Mn substituting for Al at the (112)[1-10] symmetric tilt grain boundary in θ-CuAl2, 1.21 solute atoms/nm²
functional: DFT-PBEsol
remark: not checked against measurements; may include another fault beside the boundary; a lower structure may exist
segregation energy at the most favourable site relative to the corresponding bulk CuAl2 site, negative if bound: -0.53 eV